Computed values

rVV10 run on AuNO2F6 (space group P2/m), at 2 GPa finished: min. optical phonon freq. at Γ (imag. as negative) = 38.23 cm^-1
GGA-PBEsol run on PbSi4C (space group Imm2), uniaxial [010] strain of -3.6% finished: min. optical phonon freq. at Γ (imag. as negative) = 58.22 cm^-1
GGA-PBEsol run on TaRuNiCu (space group Pmmm), under biaxial strain of -2.4% in the (001) plane, other dimensions fixed finished: min. optical phonon freq. at Γ (imag. as negative) = 153.5 cm^-1
PET-MAD-S 1.6 (machine-learned potential) run on HfTiAl4 (space group F-43m) finished: min. optical phonon freq. at Γ (imag. as negative) = 160.2 cm^-1